Crystal, Symmetry, Case, Theory, Calculated widest gap near the Fermi level [eV], Calculated gap between filled and empty levels [eV], observed
K3PtH5, "P4/mbm, No. 127", "lithium-on-platinum substitution (LiPt), 1/4 substitution", TASK, 3.677, 0.946, -
Pb7S4Se3, P1, -, HSEsol, 0.600, 0.600, -
zinc blende CdS, -, "tellurium-on-sulfur substitution (TeS), 1/16 substitution", PBE0, 2.598, 2.598, "undoped CdS (zincblende, F-43m): band gap = 2.4 eV (300 K, direct)"
Se2S, "P2_1, No. 4", "neutral antisite sulfur on the selenium sublattice (SSe) (site 1 of 2), 48-site supercell", HSE06+D3(BJ), 2.248, 2.248, -
trigonal Na3InCl6, -, "bromine-on-chlorine substitution (BrCl), 1/24 substitution", r²SCAN+rVV10, 4.182, 4.182, -
SrAg2GeS4, I222, "Na substituting for Ag, 1 in 8", GGA-PBEsol, 0.495, 0.495, undoped SrAg2GeS4 (tetragonal): band gap = 1.73 eV
AgRhGeS4, "Imma, No. 74", -, r²SCAN, 0.988, 0.988, -
Ba5Bi2O2, "P4/mmm, No. 123", "neutral barium monovacancy (VBa) (13-fold site), 36-site supercell", HSE, 1.017, 0.000, -
MgHgSn2P4, "I-4, No. 82", "bismuth-on-tin substitution (BiSn) (site 2 of 2), 1/8 substitution", HSE, 0.540, 0.000, -
wurtz-stannite Cu2ZnSiS4, -, "arsenic-on-silicon substitution (AsSi), 1/4 substitution", r²SCAN, 1.105, 0.182, "undoped Cu2ZnSiS4 (orthorhombic, wurtzite-derived, Pmn21): band gap = 3.25 eV"
In2Al4As3Sb3, "P3m1, No. 156", "germanium-on-arsenic substitution (GeAs) (site 1 of 3), 1/9 substitution", HSE, 0.988, 0.000, -
KLaSiS4, "P2_1, No. 4", "calcium-on-potassium substitution (CaK), 1/4 substitution", HSE, 3.270, 0.000, -
Cd2Zn3S2Se3, "Cm, No. 8", -, r²SCAN+D3(BJ)-ATM, 1.264, 1.264, -
ZnTe, F-43m, "Si substituting for Te, 1 in 16", HSE, 1.928, 0.000, undoped ZnTe (F-43m): band gap = 2.26 eV (298 K)
MgGeNb2O8, "Cm, No. 8", -, B1WC, 4.715, 4.715, -
LiNbO3-type ZnTiO3, "R3c, No. 161", -, HISS, 5.383, 5.383, ZnTiO3 (R-3): band gap = 3.06 eV